Calculated properties

- sphalerite (zinc sulfide), Sn incorporated on the Zn sublattice: HSE distance from the Sn atom to its nearest neighbour, S (charge +2) 2.41 Å, displacement of the Sn atom from the lattice site (charge +2) 0.02 Å, distance from the Sn atom to its nearest neighbour, S (charge +1) 2.53 Å, displacement of the Sn atom from the lattice site (charge +1) 0.04 Å, distance from the Sn atom to its nearest neighbour, S (charge 0) 2.59 Å, displacement of the Sn atom from the lattice site (charge 0) 0.61 Å